DFT results

Compound	Method	Smallest cross-interface atomic separation [Å]	Interfacial dipole [eV]
NbAs(101) grown on SiC(110) (F$\bar{4}$3m)	r2SCAN+rVV10	1.98	-0.545